First-principles data

According to DFT-r2SCAN, V_O near the a-Al2O3/β-Ga2O3(-201) interface (0.8 Å into the β-Ga2O3 from interface 2, at a site bonded to 3 Ga) (remark: one site in one model; shallow levels aren't counted; includes a wider rearrangement of the stack) has a stable charge with the Fermi level at the VBM of β-Ga2O3 of 2 e and a stable charge with the Fermi level at the CBM of β-Ga2O3 of 0.00 e.